Formula & Symmetry & experimental value & Theory & Remark & Formation enthalpy [eV/atom] \\
\hline
Nb4 S3 Se2 Te3 & #156 & - & SCAN & doubtful: it includes the strain energy of another functional's geometry & -0.82 \\
CaLiAuAl & Cmc21 & - & GGA-PBEsol & - & -0.53 \\
Mo$_2$C (dimolybdenum carbide) & #164 & Mo2C (phase not stated): formation enthalpy = -11 kcal/mol (298 K, combustion calorimetry) & MACE-MPA-0 (machine-learned potential) & - & -0.09 \\
Bi2 La1 Na1 O6 & #146 & - & BLYP & - & -1.80 \\
ordered Al$_{0.25}$In$_{0.75}$Se$_2$ & #8 & - & rVV10 & - & -0.39 \\
Bi1 Te1 Zn1 & #31 & - & GGA-PBEsol & - & -0.02 \\
Ag1 Al7 Y2 & #115 & - & HSE & doubtful: it includes the strain energy of another functional's geometry & -0.34 \\
ordered Mg$_{0.2}$Cd$_{0.8}$S & #82 & - & r²SCAN & - & -0.99 \\